Q: What does r²SCAN give for fcc Ag?
A: The net magnetization is 0.00 μ_B/atom.

Q: What does r2SCAN+rVV10 give for monoclinic Hf10Ta2Be4HgSi8Te4 (space group C2/m, no. 12)?
A: The bulk elastic modulus is 53 GPa.